DFT results

rev-vdW-DF2 predicts that Co(NO) adsorbed on Si-terminated CoSi2(111) precovered with 2.7 Co per nm² (1.12 nm² cell) (remark: the program warned about an electronic state) has a shortest adsorbate-to-substrate Co–Si bond distance of 2.30 Å, a shortest cobalt-cobalt bond from adsorbate to surface of 2.63 Å, a r(Co–N) within the adsorbate of 1.64 Å and a r(N–O) within the adsorbate of 1.17 Å.
rev-vdW-DF2 gives Co(PF$_{3}$)$_{4}$ adsorbed on the (100) face of CoSi terminated by both cobalt and silicon and already bearing 12.8 silicon adatoms per square nanometer (1.56 nm² cell) a shortest adsorbate-to-substrate Co–Si bond distance of 2.51 Å, a r$_{max}$(Co–P), adsorbate-internal bonds of 2.10 Å and a r$_{max}$(F–P), adsorbate-internal bonds of 1.59 Å.